Computed values

C on Si's site near the interface of SiO2 on 4H-SiC(1-100), 1.3 Å into the 4H-SiC from interface 2, at a site bonded to 3 C + 1 O
functional: r²SCAN
remark: one site in one model; includes a wider rearrangement of the stack; its rebonding leaves an atom further out short of a bond; the same calculation in HSE06 missed its lab check
effective electron correlation energy, U_eff, of the defect in charge state +1: 1.16 eV